Calculated properties

formula  symmetry  functional  formation energy [eV/atom]
Ti3AuZn2  P4mm  PET-OMat-S (machine-learned potential)  -0.24
BaMoS4  #88  PBEsol  -0.99
TaW4N5  #38  HSE06  -0.27
CsAuS  #63  r²SCAN  -0.92